First-principles data

| Compound | Symmetry | Case | Method | Remark | Result |
|---|---|---|---|---|---|
| Ge(100)-2×1 saturated with one SH and one H per dimer (SH groups aligned on one side of the row) | - | band of the antisymmetric Hf-N stretch of N bonded to two C and Hf (mixed with the rock of CH3 bonded to N; symmetric N-C stretch of CH3 bonded to N; one mode per cell) at the reacting site after the step S-H* + Hf(NMe2)4 → S-Hf(NMe2)3* + HNMe2, lateral cell size 1.3 nm² | PBEsol | not checked against measurements; the product may have lower forms | IR intensity per cell with the field normal to the surface 5.8 km/mol |
| the aqueous cleavage of the Ge-Ge bond of GeH2(OH)-GeH3 (a cluster model of germanium) by HF with H3O⁺ | - | 3 further explicit waters, etchant at 1 mol/L, its parts already together, direct path with no adduct | LC-ωPBE-D3(BJ)/SMD//B3LYP-D4 | this method missed its lab check; the change with temperature is unreliable; ωB97M-V's barriers for Ge and SiGe are far above those from measured etch rates | log10 of the pseudo-first-order Eyring rate constant per bond in s⁻¹ at 80 °C and 1 mol/L preassociated etchant -13.7 |
| HfZrO4 | Pc | La on Hf's site next to a vacancy of O, polar orthorhombic phase, Hf and Zr in alternate (001) planes, charge +2, spin 1/2, on the O site with 2 Hf and 1 Zr at a mean 2.11 Å, about C1 symmetry, nucleus: Hf with 7 O at 2.01 to 2.24 Å, 2.2 Å from the atom with the most spin | PBEsol on HSE06 geometries | the defect's images may have set the spin's place | spin density integrated over the atom's Voronoi cell -0.010 electrons |
| decomposition of SiH3CH3* to SiH2CH3* + H* over silicon-terminated CoSi2(111) with preadsorbed cobalt (5.4 atoms/nm²) | - | simulation cell of 1.12 nm² in the surface plane | r2SCAN+rVV10//rev-vdW-DF2 | not checked against measurements; may include the slab's own magnetism; an adsorbed state may be short-lived; it may split as it lands | reaction energy with each species adsorbed separately -1.11 eV |